r2SCAN meta-GGA gives a (114)-oriented ZrIn3 surface [I4/mmm, No. 139] (ZrIn3 termination above ZrIn3) a work function of 4.1 eV.